DFT results

r2SCAN+rVV10 gives Cmcm HfTe5(010) on P-6m2 WC(10-11) a work of separation (WoS) of 1.57 J m⁻², a minimum interfacial distance of 2.71 angstrom and a ΔΦ (HfTe5 relative to WC) of 0.386 eV. r2SCAN+rVV10 gives P-3m1 TiTe2(0001) on I41md TaP(103) a work of separation (WoS) of 0.486 J m⁻², a minimum interfacial distance of 3.00 angstrom and a ΔΦ (TiTe2 relative to TaP) of 0.0776 eV. r2SCAN meta-GGA gives the a-Al2O3–Pd interface (remark: a learned potential made the glass) a metal work function after separation from the dielectric of 4.96 eV and an unrelaxed interfacial separation energy per unit area of 1.02 J m⁻². r2SCAN meta-GGA gives Sc5Co2In4 [#55] a cell volume per atom of 19.7 Å3/atom. r2SCAN+rVV10 predicts that Ti2AlC (0001) [P63/mmc] deposited on MoS2 (0001) [R3m] has a minimum interfacial distance of 2.45 angstrom and an interface dipole Δ of -0.262 eV. r2SCAN+rVV10 with HSE06 band edges predicts that the AlGaN2 (100) [Pmc21] [wurtzite (11-20)]/LaAlO3 (100) [Pm-3m] interface has a valence-band edge of AlGaN2 above that of LaAlO3 of 1.79 eV and a conduction-band edge of AlGaN2 above that of LaAlO3 of 1.31 eV. r2SCAN+rVV10 predicts that Pm-3m SrHg(110) on P4/nmm BaHfN2(001) has a minimum interfacial distance of 2.71 angstrom and an interface dipole Δ of 1.84 eV. r2SCAN+rVV10 gives AlP (111)A [F-43m] deposited on La2O3 (0001) [P-3m1] a work of separation (WoS) of 1.98 J m⁻², a minimum interfacial distance of 1.83 angstrom and an interface dipole Δ of 1.72 eV. r2SCAN+rVV10 with HSE06 band edges predicts that the CaZn2P2 (10-11) [P-3m1]/Bi2OS2 (001) [P4/nmm] interface has a valence-band edge of CaZn2P2 above that of Bi2OS2 of 1.26 eV and a conduction-band edge of CaZn2P2 above that of Bi2OS2 of 1.82 eV. r2SCAN+rVV10 gives PdCoO2 (01-12) [R-3m] deposited on Sc2O2S (0001) [P63/mmc] a minimum interfacial distance of 1.91 angstrom and an interface dipole Δ of 0.784 eV. r2SCAN+rVV10 predicts that ZnS (10-10) [P63mc] [4H polytype] deposited on InGaP2 (001) [P-4m2] [zincblende (100)] has a work of separation (WoS) of 0.660 J m⁻², a minimum interfacial distance of 2.33 angstrom and an interface dipole Δ of 0.491 eV. r2SCAN with HSE06 band edges predicts that PtSi on ZnSe(110) (remark: this method failed a lab check: a barrier's change between two contacts on one III–V crystal; this method failed a lab check: a barrier's change between two nitrides or other such compounds on Si or Ge) has an electron injection barrier of 1.18 eV and a hole injection barrier of 1.11 eV.